Calculated properties

[isotropic Eliashberg theory in PBEsol] CaRuB [P4/nmm, tetragonal]: isotropic Migdal–Eliashberg critical temperature = 0.0 K